DFT results

Calculations on KAuZrS3 in P21/m with r²SCAN + spin-orbit coupling yield a spin splitting ΔEVB of 0.00 meV, a valence-band linear Rashba/Dresselhaus spin-splitting coefficient of 0.00 eV Å, a magnitude of the conduction-band spin splitting of 0.00 meV and a CB spin-splitting coefficient α of 0.00 eV Å.
Calculations on Na5LiCo2(CO3)2(PO4)2 in P1 with r²SCAN+U yield a V/N of 11.3 Å3/atom.
With r²SCAN, we obtain for Ag7Au5 in C2/m a D(EF) of 0.26 per eV per atom.
With r²SCAN+U, we obtain for K2CuP2O7 in Pnma a magnetic moment per atom of 0.00 μB per atom.
Calculations on UPuO4 (uranium plutonium oxide) in R-3m with r²SCAN+U shifted to the HSE06 gap yield a n(0) of 2.87, an optical permittivity ε_opt of 8.22, a n(589 nm) of 2.04, an optical anisotropy Δn in the long-wavelength limit of 0.483, a double refraction for 589 nm light of 1.733 and a direct absorption onset at α = 1 μm⁻¹ of 1.18 eV.
Calculations on FrBi2S4 in P-1 with r²SCAN+rVV10 yield an electric field gradient Vzz at Fr of 9.73 ×10²¹ V/m² and an EFG asymmetry parameter η at the Fr site of 0.47.
Calculations on CaBrCl in P21/m with r²SCAN+rVV10 shifted to the HSE06 gap yield a n (λ = 589 nm, E nearly ⊥ bc) of 1.71, an index of refraction at 589 nm for light polarized 3° from the c-axis of 1.75 and an index of refraction along b at a wavelength of 589 nm of 1.75.
With r²SCAN, we obtain for Fe6GaGe in P4/mmm an interband contribution to ε2 at 0.5 eV of 43, an interband contribution to ε2 at 0.75 eV of 26, an interband contribution to ε2 at 1 eV of 23, an interband contribution to ε2 at 1.25 eV of 19, an interband contribution to ε2 at 1.5 eV of 16 and an interband contribution to ε2 at 2 eV of 17.
With r²SCAN, we obtain for LaZn3P3 (lanthanum zinc phosphide) in P63/m a Zn–P nearest-neighbor distance of 2.33 Å and a La–P nearest-neighbor distance of 3.03 Å.
Calculations on Ni15SnGe4 (nickel tin germanide) in P4/mmm with r²SCAN yield a Ni 3d contribution to N(EF) in states per eV per Ni atom of 0.58, a Sn 5s contribution to N(EF) in states per eV per Sn atom of 0.001, a Sn 5p contribution to N(EF) in states per eV per Sn atom of 0.061, a Ge 4s contribution to N(EF) in states per eV per Ge atom of 0.00 and a Ge 4p contribution to N(EF) in states per eV per Ge atom of 0.060.
With r²SCAN, we obtain for LaRe4GeSi in Amm2 a mean atoms-in-molecules (AIM) basin volume for La of 20.9 Å³, a mean atoms-in-molecules (AIM) basin volume for Re of 16.9 Å³, a mean atoms-in-molecules (AIM) basin volume for Ge of 19.3 Å³ and a mean atoms-in-molecules (AIM) basin volume for Si of 16.8 Å³.
With r²SCAN, we obtain for CuZnS2 (copper zinc sulfide) in R3m an elastic modulus c11 of 133 GPa, an elastic modulus c12 of 63.6 GPa, an elastic modulus c13 of 54.4 GPa, an elastic modulus c33 of 138 GPa, an elastic modulus c44 of 23.1 GPa and an elastic modulus c14 of -11.1 GPa.
With r²SCAN+rVV10 shifted to the HSE06 gap, we obtain for WMoSe4 in Cmm2 a n(0) of 3.48, an optical permittivity ε_opt of 12.1, a n(589 nm) of 4.24, an optical anisotropy Δn in the long-wavelength limit of 0.734, a double refraction for 589 nm light of 1.430 and a direct absorption onset at α = 1 μm⁻¹ of 1.90 eV.
With r²SCAN, we obtain for intermetallic Hf3ZrMn8 in R3m a V/N of 15.9 Å3/atom.
With r²SCAN, we obtain for Sm3ReO7 in Amm2 a Re–O nearest-neighbor distance of 1.90 Å and a Sm–O nearest-neighbor distance of 2.27 Å.
Calculations on Hf4AuSb (hafnium gold antimonide) in C2/m with r²SCAN yield a D(EF) of 0.51 per eV per atom.